Simulation summary

According to DFT-PBEsol, TiAgF6 [P-1] (+1% biaxial strain in the (001) plane) has a largest spin moment on one atom of 0.593 μB, an energy relative to the unstrained cell of 0.135 meV/atom and a mean in-plane stress, positive in tension of 0.141 GPa.
According to DFT (r2SCAN), TiAuGa<sub>2</sub> [P4/mmm] has a computed band gap of 0.0 eV.
According to DFT (r2SCAN), Ba<sub>3</sub>Sr<sub>3</sub>As<sub>2</sub>PBr<sub>3</sub> [Cm] ((010) plane strained biaxially by +2.4%) has a lowest optical phonon at the zone centre (negative if imaginary) of 49.20 cm⁻¹, a mean electronic relative permittivity of 5.019 and a long-wavelength refractive index (mean over directions) of 2.240.
At the r²SCAN+SOC level, BaPdAu2 [R-3m] shows a volume of 26 Å³ per atom.
At the DFT-PBEsol level, Y<sub>2</sub>O<sub>2</sub>Te [P-3m1] shows a bulk modulus of 106 GPa.
According to hybrid DFT (HSE06), TaZrCrMo<sub>3</sub> [R3m] (in the unit cell of HfZrCrMo<sub>3</sub>) (remark: doubtful: the average over energy may be far from the value at the Fermi level itself, and can even change the other way) has a density of states within about 0.2 eV of the Fermi level of 0.423 states/eV per atom.
According to HSE12s+SOC, Ni<sub>4</sub>ZnAs<sub>3</sub> [P-6m2] has a computed band gap of 0.0 eV.
At the DFT (LDA) level, chalcopyrite AgInS<sub>2</sub> ((001) plane strained biaxially by -1.5%) shows a computed band gap of 0.4 eV. As measured, unstrained AgInS2 (chalcopyrite, I-42d) has a band gap of 1.9 eV (direct, at unspecified low temperature, electroreflectance).
According to PET-OMat-S (machine-learned potential), Ba<sub>4</sub>CaTe<sub>5</sub> [R-3m] has a lowest optical phonon at the zone centre (negative if imaginary) of 33.22 cm⁻¹, a mean lattice thermal conductivity at 300 K of 2.546 W/(m K), a lattice thermal conductivity across the c axis at 300 K of 2.509 W/(m K), a lattice thermal conductivity along the c axis at 300 K of 2.619 W/(m K) and a mean lattice thermal conductivity at 300 K with a single isotope of each element of 2.580 W/(m K).
At the hybrid DFT (HSE06) level, Mo<sub>3</sub>AlCN [P-3m1] (remark: doubtful: it includes the strain energy of another functional's geometry) shows an energy of formation of 0.0 eV per atom.
According to r²SCAN+D3(BJ)-ATM, LaAsO<sub>3</sub> [R3m] has an energy of formation of -2.5 eV per atom.
According to AM05, RbKCd<sub>2</sub>Cl<sub>4</sub>Br<sub>2</sub> [I4/mmm] has a transverse speed of sound in a polycrystal of 1.872 km/s and an elastic Debye temperature of 200.9 K.
At the HSE06+D3 level, NbSe<sub>2</sub>I<sub>2</sub> [C2/m] shows a volume of 31 Å³ per atom.
At the BEEF-vdW level, B6AlP5As2 [R3m] (remark: doubtful: it includes the strain energy of another functional's geometry) shows an energy of formation of -0.2 eV per atom.
According to DFT (r2SCAN), B<sub>2</sub>NP [R3m] ((10-10) plane strained biaxially by +4.5%) has an energy relative to the unstrained cell of 57.17 meV/atom and a mean in-plane stress, positive in tension of 21.45 GPa.
At the DFT (r2SCAN) level, RuAsO<sub>4</sub> [I4<sub>1</sub>md] shows a density of states within about 0.4 eV of the Fermi level of 0.369 states/eV per atom, a shear modulus (Hill average) of 113.7 GPa, a Young's modulus (Hill average) of 292.6 GPa, an elastic constant C11 of 458.3 GPa, an elastic constant C12 of 49.83 GPa and an elastic constant C13 of 126.6 GPa.